Computed values

L12 PtFe3, lithium on the iron site (Li_Fe), substituted fraction x = 1/24 | HSE06 (remark: doubtful: it includes the strain energy of another functional's geometry) | substitution energy -1.3 eV
orthorhombic AuZr2B2 (Cmmm), scandium on the zirconium site (Sc_Zr), substituted fraction x = 1/12 | PBEsol | substitution energy 0.3 eV
ZrPdNiSn (F-43m), Ta substituting for Zr, 1 in 8 | r²SCAN+rVV10 | substitution energy 1.5 eV
Te (Pm-3m), Sb substituting for Te, 1 in 64 | SOGGA (remark: doubtful) | substitution energy -0.1 eV
stannite HgCu2GeS4 (I-42m), platinum on the copper site (Pt_Cu), substituted fraction x = 1/8 | LDA (remark: doubtful: it includes the strain energy of another functional's geometry) | substitution energy 1.5 eV
monoclinic BaAs2 (Pc), phosphorus on the arsenic site (P_As) (site 4 of 6), substituted fraction x = 1/24 | PBEsol | substitution energy 0.0 eV
orthorhombic CuTi5 (Cmmm), platinum on the copper site (Pt_Cu), substituted fraction x = 1/6 | r²SCAN | substitution energy -2.2 eV
gamma-CuTi-type AgTi, sodium on the titanium site (Na_Ti), substituted fraction x = 1/16 | vdW-DF2 (remark: doubtful: it includes the strain energy of another functional's geometry) | substitution energy 1.6 eV
cubic CoTaSi (F-43m), zirconium on the tantalum site (Zr_Ta), substituted fraction x = 1/8 | PET-OMat-S (machine-learned potential) | substitution energy -0.3 eV
stannite ZnCu2GeS4, boron on the germanium site (B_Ge), substituted fraction x = 1/4 | BEEF-vdW | substitution energy 0.5 eV
NiAs-type ScTe, bismuth on the scandium site (Bi_Sc), substituted fraction x = 1/18 | PET-OMat-S (machine-learned potential) | substitution energy 3.4 eV
tetragonal GaAg2SrGe (I4mm), lead on the silver site (Pb_Ag), substituted fraction x = 1/10 | HSE06 (remark: doubtful: it includes the strain energy of another functional's geometry) | substitution energy 0.0 eV
L12 Pt3Ti (Pm-3m), silicon on the platinum site (Si_Pt), substituted fraction x = 1/24 | rev-vdW-DF2 | substitution energy 1.7 eV
tetragonal AuZr2Ge2 (P4/mbm), hafnium on the zirconium site (Hf_Zr), substituted fraction x = 1/12 | PET-MAD-S 1.6 (machine-learned potential) | substitution energy 0.5 eV
monoclinic ScO2 (C2/m), zirconium on the scandium site (Zr_Sc), substituted fraction x = 1/8 | PET-OMat-S (machine-learned potential) | substitution energy -0.4 eV
orthorhombic FeB4, nickel on the iron site (Ni_Fe), substituted fraction x = 1/8 | MS-B86bl (remark: doubtful: it includes the strain energy of another functional's geometry) | substitution energy 1.3 eV
monoclinic ZrPbK2Se4 (P2/m), arsenic on the selenium site (As_Se) (6-fold site), substituted fraction x = 1/16 | SOGGA (remark: doubtful: it includes the strain energy of another functional's geometry) | substitution energy 1.8 eV
Pb2Sn4Se5Te (P3m1), Sb substituting for Sn (site 2 of 4), 1 in 12 | r²SCAN+rVV10 | substitution energy 1.2 eV
monoclinic Zn2IrMg2 (C2/c), gold on the zinc site (Au_Zn), substituted fraction x = 1/12 | MS-B86bl (remark: doubtful: it includes the strain energy of another functional's geometry) | substitution energy -0.4 eV
tetragonal BiInPt5 (P4/mmm), tin on the bismuth site (Sn_Bi), substituted fraction x = 1/4 | r²SCAN+SOC | substitution energy -1.2 eV
monoclinic Ta2BaNaO6 (C2/m), carbon on the oxygen site (C_O) (site 2 of 2), substituted fraction x = 1/18 | PBEsol | substitution energy 6.1 eV
tetragonal HfGeO4 (P-42_1m), silicon on the germanium site (Si_Ge), substituted fraction x = 1/4 | PBEsol | substitution energy -2.6 eV
monoclinic ordered In0.25Al0.75As0.5Sb0.5 (Cm), mercury on the indium site (Hg_In), substituted fraction x = 1/4 | BEEF-vdW | substitution energy 1.2 eV
6R-TaS2, nitrogen on the sulfur site (N_S) (site 1 of 4), substituted fraction x = 1/16 | BEEF-vdW (remark: doubtful: the cells may differ in a second way, such as a distortion that only some of them made, so their differences needn't come from the stated change) | substitution energy 0.6 eV
CdSiP2 (I-42d), Ge substituting for Cd, 1 in 10 | PET-OMat-S (machine-learned potential) | substitution energy 1.5 eV
monoclinic MoWNbSe6 (Cm), bismuth on the selenium site (Bi_Se) (site 3 of 6), substituted fraction x = 1/18 | r²SCAN+SOC (remark: doubtful: it includes the strain energy of another functional's geometry) | substitution energy 2.1 eV
orthorhombic BiPd7As2 (Fmmm), silver on the palladium site (Ag_Pd) (4-fold site), substituted fraction x = 1/21 | PET-OMAD-S (machine-learned potential) (remark: doubtful) | substitution energy 1.0 eV
rhombohedral Ag3TeSe3Br (R3m), arsenic on the selenium site (As_Se), substituted fraction x = 1/12 | r²SCAN | substitution energy 1.0 eV
cubic Al3Fe2Si (Fd-3m), nickel on the silicon site (Ni_Si), substituted fraction x = 1/4 | PBEsol | substitution energy 1.2 eV
orthorhombic Al3Ga4P7 (Imm2), tin on the gallium site (Sn_Ga) (site 1 of 2), substituted fraction x = 1/8 | HSE06 (remark: doubtful: it includes the strain energy of another functional's geometry) | substitution energy 2.1 eV
Cd3ZnS3Se (Cm), Cu substituting for Zn, 1 in 4 | BEEF-vdW (remark: doubtful: it includes the strain energy of another functional's geometry) | substitution energy 1.8 eV
orthorhombic TaLaO4 (Cmc2_1), platinum on the tantalum site (Pt_Ta), substituted fraction x = 1/4 | r²SCAN | substitution energy 10.1 eV